First-principles data

With r2SCAN, against HSE06's band edges, we obtain for H in an interstitial position (H_i) in Li3AgTe2 (space group Ibam, no. 72) a defect's donor level, below the conduction-band bottom of 1.53 eV, a defect's acceptor level, above the valence-band top of 1.20 eV and a defect's deepest level, from the nearer band edge of 1.20 eV.
Calculations on S-site P (PS) in Ac2TeS2 (space group P-3m1, no. 164) with r2SCAN+rVV10, against HSE06's band edges yield a defect's donor level, below the conduction-band bottom of 2.26 eV, a dopant's acceptor level above the valence-band top of 1.07 eV and a defect's deepest level, from the nearer band edge of 1.07 eV.
With r2SCAN+rVV10, against HSE06's band edges, we obtain for H in an interstitial position (H_i) in Cs2Ag2ZrTe4 (space group C222, no. 21) a defect's donor level, below the conduction-band bottom of 1.13 eV, a defect's acceptor level, above the valence-band top of 0.87 eV and a defect's deepest level, from the nearer band edge of 0.87 eV.
With r2SCAN+rVV10, against HSE06's band edges, we obtain for H in an interstitial position (H_i) in Ba4Bi2Te (space group I-42d, no. 122) a defect's donor level, below the conduction-band bottom of 1.11 eV, an interstitial hydrogen's acceptor level above the valence-band top of 0.34 eV and a defect's deepest level, from the nearer band edge of 0.34 eV.
Calculations on H in an interstitial position (H_i) in BeZr6I12 (space group R-3, no. 148) with r2SCAN+rVV10, against HSE06's band edges yield a defect's donor level, below the conduction-band bottom of 0.48 eV, an interstitial hydrogen's acceptor level above the valence-band top of 1.40 eV and a defect's deepest level, from the nearer band edge of 0.48 eV.
Calculations on H in an interstitial position (H_i) in RbPbBr3 (space group Pnma, no. 62) with r2SCAN+rVV10, against HSE06's band edges yield a defect's donor level, below the conduction-band bottom of 1.47 eV, a defect's acceptor level, above the valence-band top of 1.40 eV and a defect's deepest level, from the nearer band edge of 1.40 eV.
Calculations on Mg-site Li (LiMg) in Mg2PoSe (space group I-42d, no. 122) with r2SCAN+rVV10, against HSE06's band edges yield a defect's donor level, below the conduction-band bottom of 2.33 eV, a dopant's acceptor level above the valence-band top of 0.93 eV and a defect's deepest level, from the nearer band edge of 0.93 eV.